Q: What does r2SCAN+D4 give for the (11-20) surface of Cd2Zn2S3Se [R3m] (4.0 Å film)?
A: The surface energy per unit area is 0.45 J m-2.

Q: What does r²SCAN give for the (110) surface of Pb3SSeTe [C2/m] (12.4 Å film)?
A: The surface energy per unit area is 0.25 J m-2.

Task: estimate the LDA result for the (100) surface of MoGeSi [P4/nmm] (6.8 Å film) (remark: doubtful: it includes the strain energy of another functional's geometry).
Answer: surface energy per unit area 2.35 J m-2

Q: What does r²SCAN give for the (101) surface of Hf3Si2 [P4/mbm] (6.4 Å film)?
A: The surface energy per unit area is 2.50 J m-2.

Q: What does HISS give for the (001) surface of Ir8W [I4/mmm] (3.8 Å film) (remark: doubtful: it includes the strain energy of another functional's geometry)?
A: The surface energy per unit area is 3.74 J m-2.

Task: estimate the rev-vdW-DF2 result for the (0001) surface of Pb3Ba [R-3m] (22.9 Å film) (remark: doubtful: it includes the strain energy of another functional's geometry).
Answer: surface energy per unit area 0.51 J m-2

Q: What does HSE06 give for the (110) surface of InPt2Hf2Sb [I-42d] (8.9 Å film) (remark: doubtful: it includes the strain energy of another functional's geometry)?
A: The surface energy per unit area is 1.92 J m-2.

Task: estimate the PET-MAD-S 1.6 (machine-learned potential) result for the (110) surface of ZnRuZr2 [P4/mmm] (9.2 Å film).
Answer: surface energy per unit area 1.72 J m-2

Task: estimate the TM result for the (001) surface of NbCs2Br2I4 [C2/m] (13.1 Å film) (remark: doubtful: it includes the strain energy of another functional's geometry).
Answer: surface energy per unit area 0.07 J m-2

Q: What does r²SCAN give for the (001) surface of CuPt3Mn [Cmcm] (5.8 Å film) (remark: not the ground state)?
A: The surface energy per unit area is 2.05 J m-2.

Q: What does SevenNet-l3i5 (machine-learned potential) give for the (11-20) surface of GaTl2LiF6 [P-3m1] (11.7 Å film)?
A: The surface energy per unit area is 0.07 J m-2.

Q: What does r²SCAN give for the (010) surface of Ga2Zn2Ag7 [Imm2] (17.6 Å film)?
A: The surface energy per unit area is 0.88 J m-2.

Q: What does LDA give for the (010) surface of NiZr2S4 [Cm] (3.6 Å film) (remark: doubtful: it includes the strain energy of another functional's geometry)?
A: The surface energy per unit area is 1.00 J m-2.

Q: What does r2SCAN+rVV10 give for the (010) surface of Nb2Mg2O7 [C2/m] (4.4 Å film)?
A: The surface energy per unit area is 0.94 J m-2.

Q: What does MACE-MPA-0 (machine-learned potential) give for the (001) surface of CuPd3Ba3 [C2/m] (14.9 Å film)?
A: The surface energy per unit area is 0.45 J m-2.

Q: What does r2SCAN+rVV10 give for the (110) surface of AlRu2Ti [P4/mmm] (8.5 Å film) (remark: doubtful: it includes the strain energy of another functional's geometry)?
A: The surface energy per unit area is 2.86 J m-2.

Q: What does PET-OMat-S (machine-learned potential) give for the (110) surface of ordered Ga0.2Al0.8N [I4/m] (13.7 Å film)?
A: The surface energy per unit area is 2.03 J m-2.

Task: estimate the HSE06 result for the (001) surface of Mg2PdSn2 [I41/amd] (9.8 Å film) (remark: doubtful: it includes the strain energy of another functional's geometry).
Answer: surface energy per unit area 0.81 J m-2

Task: estimate the GGA-PBEsol result for the (11-20) surface of Eu2PBr [R-3m] (6.3 Å film).
Answer: surface energy per unit area 0.91 J m-2

Q: What does r²SCAN give for the (100) surface of FeLa3C3 [Cmcm] (8.6 Å film) (remark: doubtful)?
A: The surface energy per unit area is 1.30 J m-2.

Task: estimate the GGA-PBEsol result for the (100) surface of PbCa4Te5 [I4/mmm] (6.7 Å film).
Answer: surface energy per unit area 0.70 J m-2

Task: estimate the r2SCAN+rVV10 result for the (010) surface of lithium platinate [C2/m] (4.5 Å film).
Answer: surface energy per unit area 3.21 J m-2

Q: What does vdW-DF give for the (110) surface of Al3FeMn2 [P4/mmm] (6.0 Å film) (remark: doubtful: it includes the strain energy of another functional's geometry)?
A: The surface energy per unit area is 1.82 J m-2.

Task: estimate the r2SCAN+SOC result for the (110) surface of Au5Cu [P4/mmm] (4.0 Å film).
Answer: surface energy per unit area 1.22 J m-2